DFT results

Task: estimate the r2SCAN+rVV10 result for the reaction Si-CH3 + CH3OH → Si-OCH3 + CH4 of one molecule with one Si-CH3 bond in organosilicate glass (SiCOH) with one methyl group to three Si (modelled as Si30C10O55H30) (at one 1.83 Å bond picked for a low transition state, with the attacked Si bonded to 3 O and 1 C, and the leaving C to 3 H and 1 Si at angles of 108°, 112° and 113° to the bond, with the molecule beside it, before it reacts) (remark: the glass is a bond-switching model).
Answer: distance from the attacked Si to the leaving C 1.83 Å, distance from the attacked Si to the molecule's O 4.05 Å, distance from the molecule's O to the transferred H 0.97 Å and distance from the leaving C to the transferred H 3.86 Å

Task: estimate the DD-PBE0 on HSE06 geometries result for a Ga–Nb defect pair (Ga_Zr–Nb_Zr) in monoclinic ZrO2 (space group P21/c) (charge -1, spin 1/2, about C1 symmetry, nucleus: O with 3 Zr at 2.15 to 2.27 Å and 1 Nb at 2.19 Å, 2.19 Å from the atom with the most spin).
Answer: isotropic ¹⁷O hyperfine coupling a 1.44 MHz, axial ¹⁷O hyperfine coupling b (A∥ = a + 2b) -3.87 MHz, quadrupole coupling eQVzz/h of ¹⁷O -1.10 MHz and net spin on the atom (in its Voronoi cell) 0.036 electrons

Q: What does HSE06-D3//r2SCAN+rVV10 give for SiMe3Cl adsorbed on bare tetragonal SrTiO3(001), TiO2-ended (adsorbed as the whole molecule, 0.83 per square nanometre) (remark: not checked against measurements; the real surface's reconstruction is left out; at best metastable, as a reacted form is lower in r2SCAN+rVV10)?
A: The adsorption energy (negative if bound) is -1.01 eV.

Q: What does HSE06 on r2SCAN+rVV10 geometries give for Fe-substituted GaN in the layered hexagonal phase, kept flat, with Fe at 4.17% cation-site occupancy (no applied stress, one SQS realization with cell contents Ga46Fe2N48) (remark: this method missed its lab check)?
A: The calculated band gap (counting any defect levels) is 2.72 eV.

Q: What does RPBE on rescaled r2SCAN geometries give for a freestanding 0.47 nm (112) film of tetragonal Al3Hf (space group I4/mmm) (TiAl3-type structure, 2-atomic-layer film)?
A: The density of states at the Fermi level is 0.285 states/(eV atom).

Task: estimate the HSE06 on r2SCAN geometries result for a Ga atom (bonded to 5 O; 2.39 Å from the defect) at interstitial H (charge +1; as a hydroxyl; nearest metals Ga at 2.3 Å, Ga at 2.4 Å, Ga at 2.6 Å, Zn at 2.6 Å and Ga at 3.1 Å) in amorphous GaZnO_x (Ga/Zn = 5/1) (remark: such values missed their lab check; a learned potential made the glass).
Answer: quadrupole coupling C_Q of ⁷¹Ga 7.6 MHz

Q: What does PBEsol ΔSCF on r2SCAN+rVV10 geometries give for a Si atom (bonded to O and 3 C) of intact adsorbed SiMe3(OMe) on bare Ge(100), with buckled dimers (p(2×2)) (coverage 0.78 per nm²) (remark: its lab check passed, but had no case like this)?
A: The core-level Si 2p3/2 binding energy (from the vacuum level of the adsorbate-free surface, calibrated to one measured line) is 106.43 eV.

Q: What does TASK give for V_Si + H near the SiO2/4H-SiC interface (polar faces) (0.7 Å from the SiO2/4H-SiC(0001) Si-face interface (interface 1), on the 4H-SiC side) (remark: one site in one model; includes a wider rearrangement of the stack; a broken-symmetry spin state; the same calculation in HSE06 missed its lab check)?
A: The transition level above valence band of 4H-SiC (0/-1) is 0.75 eV.

Task: estimate the RPBE on r2SCAN geometries result for Hf_Zr substitutional defect in amorphous Ni50Zr50 (mean across local environments, one per site) (remark: the same calculation in r2SCAN missed its lab check; a learned potential made the glass; only 2 sites gave a value; sites were chosen for an easy hop of the host's atom).
Answer: activation energy of the vacancy hop relative to Zr's own (barrier difference less binding) 0.08 eV

Task: estimate the optB88-vdW//rev-vdW-DF2 result for the reaction MoCp2Cl2* → MoCpCl2* + (Cp)* on Mo(110) precovered with 14.3 Al per nm² (1.75 nm² cell) (remark: the same calculation in rev-vdW-DF2 missed its lab check on clean surfaces' barriers; the clean surface's value is doubtful; the clean surface was searched harder than the layer; only an estimate, as no saddle converged; it binds differently on the clean surface).
Answer: energy of the transition state less that on the clean surface, both relative to the gas 2.32 eV

Q: What does HSE06 on r2SCAN geometries give for an O atom (bonded to 1 In and 2 Ga; 2.96 Å from the defect) at an O vacancy holding two H (charge +2; as one H on metal and a hydroxyl; the missing O was bonded to 2 In and 1 Ga; nearest metals Ga at 1.9 Å, In at 2.3 Å, In at 2.4 Å, In at 3.4 Å and Ga at 3.5 Å) in amorphous InGaO_x (In/Ga = 1/2) (remark: such values missed their lab check; a learned potential made the glass; includes a lasting rearrangement of the glass)?
A: The quadrupole coupling C_Q of ¹⁷O is 5.88 MHz.

Q: What does DFT (r2SCAN) give for an O atom (bonded to 3 In and 1 Zn; 3.87 Å from the defect) at interstitial H (charge +1; as a hydroxyl; nearest metals Zn at 2.4 Å, In at 2.5 Å, In at 2.6 Å, In at 2.7 Å and In at 3.0 Å) in amorphous oxide with a metal composition of In:Ga:Zn = 5:1:6 (remark: such values missed their lab check; a learned potential made the glass; the structure isn't a minimum in HSE06)?
A: The quadrupole coupling C_Q of ¹⁷O is 3.10 MHz and the field-gradient asymmetry η is 0.38.

Q: What does DFT (r2SCAN) give for cubic SiC (space group F-43m) (under uniaxial strain perpendicular to (100), in-plane lattice parameters fixed)?
A: The volume change (at 18% tensile strain) is 18.0 %, the volume change (at 21% tensile strain) is 21.0 %, the volume change (at 24% tensile strain) is 24.0 %, the volume change (at 27% tensile strain) is 27.0 % and the volume change (at 30% tensile strain) is 30.0 %.

Q: What does hybrid DFT (HSE06) give for K on the Ga site in luzonite-type Ga3AlAs4 (alloy with an ordered atomic arrangement) (remark: a charge may not be stable)?
A: The emission width at 300 K (electron capture at charge -1) is 0.32 eV.

Q: What does DFT (r2SCAN) give for cubic Al3Sc (space group Pm-3m) (L1_2 structure, equibiaxial tension in the (110) plane with equal in-plane strains, free along the normal)?
A: The volume change (at 0.8% biaxial strain) is 1.3 %, the volume change (at 2% biaxial strain) is 3.3 %, the volume change (at 4% biaxial strain) is 6.7 %, the volume change (at 6% biaxial strain) is 10.3 %, the volume change (at 8% biaxial strain) is 14.0 % and the volume change (at 10% biaxial strain) is 17.6 %.

Q: What does PBEsol ΔSCF on r2SCAN+rVV10 geometries give for an O atom (bonded to C, and to Hf of the surface; accepting an H bond from O) of intact adsorbed acetylacetone (enol) on monoclinic HfO2(001) after amination, with bridge-bonded NH2 at 3.8 nm⁻² and bridge-bonded OH at 3.8 nm⁻² (surface coverage 0.95 nm⁻²) (remark: not checked against measurements; the surface is metastable, as it has a lower form; at best metastable, as a reacted form is lower)?
A: The core-level O 1s binding-energy shift (relative to O bonded to C in gaseous Hacac) is -0.46 eV.

Q: What does HSE06-D3(BJ)//r2SCAN+rVV10 give for the etch step (*CH2)SiF3 + H2O(g) → *CH3 + SiF3(OH)(g) (H2O breaking the last Si-C back bond) on (101) surface of α-cristobalite SiO2 with a single-silanol density of 4.9 nm⁻² (periodic slab with a lateral area of 1.63 nm²)?
A: The lowest unoccupied level of the slab (after the step, with any gaseous product gone, relative to vacuum) is -1.23 eV.

Task: estimate the DFT (r2SCAN) result for Ru (space group Fm-3m) (in compression along [100], other stresses relaxed) (remark: run without spin, though a magnetic state lies lower at the highest stress; past the first instability in r2SCAN).
Answer: transverse strain (along [010], at 16% compressive strain) 7.8 %

Task: estimate the HSE06-D3(BJ)//r2SCAN+rVV10 result for the etch step (*N)2Si(OH)2 + H2O(g) → (*N)Si(OH)3 + *NH (H2O breaking the Si-N back bond; once the site has reacted with 1 H2O; the site also has a dative bond to *NH2) on OH/NH-terminated β-Si3N4(0001) (6.0 OH/nm², 6.0 NH/nm²) (periodic slab with a lateral area of 1.50 nm²) (remark: not checked against measurements; includes the relief of any strain from the step before; other bonds change too; the surface is metastable, as it has a lower form).
Answer: reaction energy (from the separated reactants to the product) -1.55 eV

Task: estimate the PBEsol on r2SCAN geometries result for platinum interstitial in amorphous Ta4N5 (optimized from starting points in the largest free-volume pockets, avg. over sites) (remark: the same calculation in r2SCAN missed its lab check; a learned potential made the glass; other atoms move most in some hops; an estimate, as the glass settled further at some sites; some hops end in hardly any well; single hops understate the barrier to diffusion).
Answer: solution energy at the easiest hop's saddle (against bulk Pt) 1.66 eV

Task: estimate the r2SCAN+rVV10 result for the etch step (*Si)3Si(OCH3) + H2O(g) → (*Si)2Si(OCH3)(OH) + *SiH (H2O breaking the Si-Si back bond) on Si(111) with a monolayer of H (one on each outermost Si atom) (periodic slab with a lateral area of 1.15 nm²) (remark: not checked against measurements).
Answer: adsorption energy before reaction (negative if bound) -0.29 eV and reaction energy (from the separated reactants to the product) -0.09 eV

Q: What does LAK on r2SCAN geometries give for Te-doped GaP (F-43m, 3.9×10²⁰ cm⁻³, 1.56% of P sites substituted) (periodic neutral impurities, r2SCAN lattice of the undoped host, spin-orbit coupling neglected) (remark: not checked against measurements)?
A: The dopant scattering potential for electrons (rms matrix element times cell volume, between states 1.15 Å⁻¹ apart and 0.03 eV from the band edge) is 120 eV Å³.

Q: What does RPBE on r2SCAN geometries give for Au_Ta substitutional defect in amorphous Ta4N (mean across local environments, one per site) (remark: not checked against measurements; a learned potential made the glass; some hops differ from the host atom's; only 2 sites gave a value; sites were chosen for an easy hop of the host's atom)?
A: The binding energy to a neighbouring Ta vacancy (positive if they attract) is 0.03 eV and the activation energy of the vacancy hop relative to Ta's own (barrier difference less binding) is 0.15 eV.

Task: estimate the harmonic transition-state theory on RPBE//rev-vdW-DF2 result for the reaction CH3OH* → CH3* + OH* on Si/Ti-terminated C54-TiSi2(131) (axes a < b < c).
Answer: log10 of the forward rate constant in s⁻¹ (200 °C) 2.7, log10 of the forward rate constant in s⁻¹ (300 °C) 4.8, log10 of the forward rate constant in s⁻¹ (400 °C) 6.2, log10 of the backward rate constant in s⁻¹ (300 °C, per site at unit coverages) -6.3 and log10 of the reaction probability per collision from the gas (300 °C) -5.0